First-principles data

[PET-OMAD-S (machine-learned potential)] Sb1 Sc1 Se3, nanosheet, ε_biax = +1.6% in plane: ΔE vs. the undeformed cell = 3.582 meV per atom, avg. in-plane σ2D (tension > 0) = 1.307 N/m